Compound; Space group; experiment; Functional; Formation enthalpy [eV atom⁻¹]
ZrNa2As2; No. 164; -; DFT (r2SCAN); -0.8
Sc4LuN5; No. 166; -; DFT (r2SCAN); -2.1
Ga2MgY2; No. 127; -; DFT-PBE; -0.6
La2SeS2; No. 62; -; DFT (r2SCAN); -2.5
LuBi(PO4)2; I-4m2; -; DFT (r2SCAN); -2.6
LuLaSe3; No. 63; -; r2SCAN+rVV10; -2.2
SrTlF5; No. 15; -; r2SCAN+rVV10; -3.1
AlCu2; No. 70; AlCu2 (γ): formation enthalpy -68.9 kJ/mol; DFT (r2SCAN); -0.2
LiAlSe2; Pna21; -; DFT (r2SCAN); -1.3
AgCu2I3; Imm2; -; r2SCAN+rVV10; -0.2
Pd2IrSc3Gd3; No. 189; -; DFT (r2SCAN); -0.7
NaGe2N3; No. 9; -; DFT (r2SCAN); -0.3
Sc2Ni2O7; No. 227; -; DFT (r2SCAN); -2.3
LiTaSe3; C2; -; DFT (r2SCAN); -1.0
ScLu2O3Cl3; No. 12; -; BEEF-vdW; -3.1
YPS4; No. 12; -; r2SCAN+rVV10; -1.1